Simulation summary

| Crystal | Space group | Case | Functional | Remark | Result | expt. |
|---|---|---|---|---|---|---|
| NaCl-type gallium monotelluride | - | point defect Sn_Ga, sublattice concentration 1/27 | r²SCAN | - | substitution energy 0.27 eV | - |
| chalcopyrite silver thioaluminate | - | point defect Ir_Al, sublattice concentration 1/8 | LDA | - | theoretical width of the largest electronic gap close to E_F 0.201 eV; theoretical highest occupied to lowest unoccupied eigenvalue gap 0.000 eV | undoped AgAlS2 (chalcopyrite, I-42d): band gap 3.13 eV |
| gamma-indium(II) selenide | - | point defect Re_In (site 2 of 2), sublattice concentration 1/14 | HSE | - | theoretical width of the largest electronic gap close to E_F 1.114 eV; theoretical highest occupied to lowest unoccupied eigenvalue gap 1.114 eV | undoped InSe (γ, R3m): band gap 1.29 eV |
| CoAg3Cu2 | C2/m, no. 12 | - | OFR2 | - | theoretical band gap 0.00 eV | - |
| LiSrBi | Pnma | (100) surface, 4.0 Å film | WC | doubtful: it includes the strain energy of another functional's geometry | E_surf 0.60 J m⁻² | - |
| NaLaOsH6 | F-43m, no. 216 | point defect Ca_Na, sublattice concentration 1/8 | HSE | doubtful: it includes the strain energy of another functional's geometry | substitution energy 0.17 eV | - |
| ordered HfSe1.5Te0.5 | Pm, no. 6 | 2D form, 2-layer-thick film | GGA-PBEsol | - | density of states within about 0.2 eV of the Fermi energy 0.125 states/eV per atom | - |
| PtPd3Te8 | P-3m1, no. 164 | point defect S_Te (site 4 of 4), 4.17% S-doped | r²SCAN+SOC | - | density of states within about 0.4 eV of the Fermi energy 0.432 states/eV per atom | - |
| zinc-blende HgSe | F-43m | Co substituting for Hg, 1 in 27 | r²SCAN | doubtful: the moment doesn't fit the electron count, so bands are partly filled on this k-mesh | net spin magnetic moment per cell 2.75 Bohr magnetons; max. atomic spin moment m_s 2.407 Bohr magnetons | - |
| Rb2LiAlH6 (1 1 0) | Fm-3m, no. 225 | 11.3 Å thick film | r²SCAN+D4+SOC | - | IP 4.48 eV | - |
| CrRh2Se4 | P-1, no. 2 | point defect Mn_Rh, sublattice concentration 1/8 | HSE | - | density of states within about 0.4 eV of the Fermi energy 0.137 states/eV per atom; DOS spin polarization near E_F 0.86 %; net spin magnetic moment per cell 5.041 Bohr magnetons; max. atomic spin moment m_s 4.405 Bohr magnetons | - |
| Na2CdBr4 | Cmmm | neutral Cd interstitial, 28-atom cell | r²SCAN | - | largest displacement of a host atom 0.116 Å | - |
| MgY3Ir2RhZn2 | Amm2, no. 38 | - | GGA-PBEsol | - | density of states within about 0.2 eV of the Fermi energy 0.523 states/eV per atom; Voigt–Reuss–Hill shear modulus 39.08 GPa; Young's modulus (Voigt–Reuss–Hill average) 105.0 GPa; Poisson's ratio from the Hill-averaged bulk and shear moduli 0.343; polycrystalline longitudinal elastic wave velocity v_l 4.294 km/s; polycrystalline shear wave velocity 2.097 km/s | - |
| Nb2Mn3Pt | R-3m | Pd substituting for Pt, 1 in 4 | r²SCAN | - | lattice parameter a 4.730 Å; c-axis lattice parameter 12.81 Å; average distance from the dopant site to its 12 nearest neighbors 2.666 Å; relative change in volume per atom -0.206 % | - |
| Sn3Ge4Se2Te5 | Cm, no. 8 | point defect Sn_Se (q = 0) (next to 3 Ge and 3 Sn), 42-atom supercell | r²SCAN | - | average outward relaxation of the first-neighbor shell around the defect -0.027 Å; largest displacement of a host atom 0.174 Å | - |
| Al5P2AsSb2 | R3m | (11-20) surface, 6.1 Å film | r²SCAN | - | E_surf 0.76 J m⁻² | - |